First-principles data

## Cu₅O₁₂P₂ in P1̄
r2SCAN shifted to the HSE06 gap results
n∞: 2.69
optical permittivity ε_opt: 7.23
real part of the complex refractive index at 589 nm: 3.80
zero-frequency electronic birefringence Δn(0): 0.648
589 nm birefringence: 1.501
optical absorption edge at 1 μm⁻¹ (direct transitions only): 1.74 eV

## Ga₂BeTe₄ in I4̄
r2SCAN+rVV10 shifted to the HSE06 gap results
n∞: 2.96
optical permittivity ε_opt: 8.77
real part of the complex refractive index at 589 nm: 3.41
zero-frequency electronic birefringence Δn(0): 0.042
589 nm birefringence: 0.054
optical absorption edge at 1 μm⁻¹ (direct transitions only): 2.36 eV

## CaBr2·H2O in Pnma
r2SCAN+rVV10 shifted to the HSE06 gap results
n∞: 1.83
optical permittivity ε_opt: 3.36
real part of the complex refractive index at 589 nm: 1.87
zero-frequency electronic birefringence Δn(0): 0.032
589 nm birefringence: 0.032
νd: 35

## PaNa₃F₈ in I4/mmm
r2SCAN shifted to the HSE06 gap results
n∞: 1.50
optical permittivity ε_opt: 2.24
real part of the complex refractive index at 589 nm: 1.51
zero-frequency electronic birefringence Δn(0): 0.000
589 nm birefringence: 0.000
νd: 58

## Ba₇Sb₄O in C2/m
r2SCAN+rVV10 shifted to the HSE06 gap results
n∞: 2.71
optical permittivity ε_opt: 7.33
real part of the complex refractive index at 589 nm: 3.24
zero-frequency electronic birefringence Δn(0): 0.035
589 nm birefringence: 0.239
optical absorption edge at 1 μm⁻¹ (direct transitions only): 1.72 eV

## RbAlF4 in I4/mcm
r2SCAN shifted to the HSE06 gap results
n∞: 1.40
optical permittivity ε_opt: 1.96
real part of the complex refractive index at 589 nm: 1.40
zero-frequency electronic birefringence Δn(0): 0.004
589 nm birefringence: 0.004
νd: 130

## LaAl4Cm3O12 in R32
r2SCAN shifted to the HSE06 gap results
n∞: 2.01
optical permittivity ε_opt: 4.05
real part of the complex refractive index at 589 nm: 2.04
zero-frequency electronic birefringence Δn(0): 0.023
589 nm birefringence: 0.024
νd: 54

## Sr2CaNpN4 in Fmm2
r2SCAN shifted to the HSE06 gap results
n∞: 2.52
optical permittivity ε_opt: 6.37
real part of the complex refractive index at 589 nm: 2.76
zero-frequency electronic birefringence Δn(0): 0.032
589 nm birefringence: 0.194
optical absorption edge at 1 μm⁻¹ (direct transitions only): 2.79 eV

## KCu(HSeO3)2Cl in P2/c
r2SCAN shifted to the HSE06 gap results
n∞: 1.73
optical permittivity ε_opt: 2.98
real part of the complex refractive index at 589 nm: 1.75
zero-frequency electronic birefringence Δn(0): 0.106
589 nm birefringence: 0.120
νd: 39

## Li4Be3(PO4)3Cl in P-43n
r2SCAN shifted to the HSE06 gap results
n∞: 1.55
optical permittivity ε_opt: 2.41
real part of the complex refractive index at 589 nm: 1.56
νd: 85
optical absorption edge at 1 μm⁻¹ (direct transitions only): 8.35 eV
computed onset–gap separation (E_onset − E_gap): 0.18 eV

## BeH₂Br₂ in C2/c
r2SCAN+rVV10 shifted to the HSE06 gap results
n∞: 1.74
optical permittivity ε_opt: 3.04
real part of the complex refractive index at 589 nm: 1.77
zero-frequency electronic birefringence Δn(0): 0.032
589 nm birefringence: 0.034
νd: 42

## BaCu₂As₂O₈ in P1̄
r2SCAN shifted to the HSE06 gap results
n∞: 1.76
optical permittivity ε_opt: 3.11
real part of the complex refractive index at 589 nm: 1.80
zero-frequency electronic birefringence Δn(0): 0.124
589 nm birefringence: 0.155
νd: 28